At the r2SCAN on HSE06 geometries level, the beryllium-zinc pair (Be<sub>Al</sub>–Zn<sub>Al</sub>) in 2H-AlN (Q = +1, S = 3/2, point group ~Cs) (remark: a lower, rearranged state exists; a state with opposed spins is lower; the ground state is unsure) shows a combined contribution of all aluminum atoms to the net spin magnetisation of 0.02 electrons, a combined contribution of all beryllium atoms to the net spin magnetisation of 0.01 electrons, a combined contribution of all nitrogen atoms to the net spin magnetisation of 2.86 electrons and a combined contribution of all zinc atoms to the net spin magnetisation of 0.12 electrons. At the HSE06 level, C on O's site next to Y on Al's site in α-Al2O3 [R-3c] (charge +1, spin 1/2, about C1 symmetry) (remark: a lower, rearranged state exists) shows a combined contribution of all aluminum atoms to the net spin magnetisation of 0.07 electrons, a combined contribution of all carbon atoms to the net spin magnetisation of 0.70 electrons, a combined contribution of all oxygen atoms to the net spin magnetisation of 0.19 electrons and a combined contribution of all yttrium atoms to the net spin magnetisation of 0.04 electrons. At the r2SCAN on HSE06 geometries level, Al on C's site next to Mg on C's site in C [Fd-3m] (charge +1, spin 1, about C3v symmetry) shows a combined contribution of all aluminum atoms to the net spin magnetisation of 0.00 electrons, a combined contribution of all carbon atoms to the net spin magnetisation of 1.91 electrons and a combined contribution of all magnesium atoms to the net spin magnetisation of 0.09 electrons. At the PBEsol on HSE06 geometries level, the aluminum-manganese pair (Al<sub>Ga</sub>–Mn<sub>Ga</sub>) in hexagonal GaN (q = +1, S = 3/2, approximately C1 symmetry) shows a combined contribution of all aluminum atoms to the net spin magnetisation of 0.02 electrons, a combined contribution of all gallium atoms to the net spin magnetisation of 0.13 electrons, a combined contribution of all manganese atoms to the net spin magnetisation of 2.71 electrons and a combined contribution of all nitrogen atoms to the net spin magnetisation of 0.15 electrons. According to r2SCAN on HSE06 geometries, the aluminum-oxygen pair (Al<sub>La</sub>–O<sub>i</sub>) in A-La<sub>2</sub>O<sub>3</sub> (q = +1, S = 1/2, approximately C1 symmetry) has a combined contribution of all aluminum atoms to the net spin magnetisation of -0.01 electrons, a combined contribution of all lanthanum atoms to the net spin magnetisation of 0.00 electrons and a combined contribution of all oxygen atoms to the net spin magnetisation of 1.01 electrons. According to HSE06, Al on Si's site next to P on Si's site in ZrSiO4 [I41/amd] (charge +1, spin 1/2, about Cs symmetry) has a combined contribution of all aluminum atoms to the net spin magnetisation of -0.01 electrons, a combined contribution of all oxygen atoms to the net spin magnetisation of 1.03 electrons, a combined contribution of all phosphorus atoms to the net spin magnetisation of 0.00 electrons, a combined contribution of all silicon atoms to the net spin magnetisation of 0.00 electrons and a combined contribution of all zirconium atoms to the net spin magnetisation of -0.02 electrons.